Al1 Cu4 Ga3 Zr4 in P-43m; PBEsol; formation energy -0.39 eV/atom
VMo4Si3 in I4/mcm; HSE06 (remark: doubtful: it includes the strain energy of another functional's geometry); formation energy -0.49 eV/atom
Ge2 Si1 Ta3 V3 in P-62m; SevenNet-l3i5 (machine-learned potential); formation energy -0.45 eV/atom
Cd2SnGeP3As in P1; LDA (remark: doubtful: it includes the strain energy of another functional's geometry); formation energy -0.07 eV/atom
Rh1 Sn1 Zn1 in F-43m; PET-OMAD-S (machine-learned potential); formation energy -0.31 eV/atom
MgHgZn4Te6 in Cm; HSE06; formation energy -0.62 eV/atom
Au1 Ge1 La1 in P-6m2; r2SCAN; formation energy -0.95 eV/atom
Ge2 H3 In3 Sn1 Sr3 in R3; SCAN+rVV10; formation energy -0.50 eV/atom
Hf1 O8 Ti3 in Immm; SevenNet-l3i5 (machine-learned potential); formation energy -3.13 eV/atom
As1 Sb3 Se6 in P21/m; LDA (remark: doubtful: it includes the strain energy of another functional's geometry); formation energy -0.16 eV/atom
Rh2 Zr1 in Pnma; vdW-DF-cx (remark: doubtful: it includes the strain energy of another functional's geometry); formation energy -0.74 eV/atom
Mg1 Pt2 Sc2 in P4/mbm; LDA (remark: doubtful: it includes the strain energy of another functional's geometry); formation energy -1.00 eV/atom
Cd2 La6 Ru6 Zn1 in Immm; r2SCAN; formation energy -0.25 eV/atom
La2AgSn2 in P4/mbm; PBEsol; formation energy -0.64 eV/atom
As2 Bi2 S1 Se4 Te1 in P2/m; MACE-MPA-0+D3(BJ) (machine-learned potential); formation energy -0.23 eV/atom
As1 Ir1 Te1 in P213; vdW-DF-cx (remark: doubtful: it includes the strain energy of another functional's geometry); formation energy -0.42 eV/atom